Simulation summary

amorphous Al2O3 between TaN(001) electrodes with 4.8 more O per nm², Ta atom (bonded to 5 N at 2.04 to 2.31 Å; 2.0 Å from the defect's centre; in the electrode's outer plane) at an O vacancy (2.0 Å into the amorphous Al2O3 from the electrode's outer plane) in a stack | LAK ΔSCF on r²SCAN geometries (remark: atoms' shifts narrowly missed their lab check; one small model of the interface; the stack has a lower, rebuilt form; a lower structure may be missing) | XPS binding-energy shift of Ta 4f from the same atom's defect-free value -0.73 eV
tetragonal rutile SnO2, substitutional tantalum on the tin site next to substitutional gallium on the tin site, charge 0, atom: Ta with 6 O at 1.93 to 2.06 Å, part of the defect | PBEsol ΔSCF on r²SCAN geometries (remark: such values missed their lab check, which had only other elements; the frozen core may make Ta's shifts 10 to 20% too large) | Ta 4f XPS chemical shift vs. Ta on the Sn site (q = +1) -0.52 eV
monoclinic HfO2, tantalum interstitial, charge +1, atom: Ta with 7 O at 2.08 to 2.40 Å and 3 Hf at 2.57 to 2.83 Å, part of the defect | HSE06 ΔSCF on r²SCAN geometries (remark: such values missed their lab check, which had only other elements; the frozen core may make Ta's shifts 10 to 20% too large) | Ta 4f XPS chemical shift vs. Ta on the Hf site (q = +1) -4.82 eV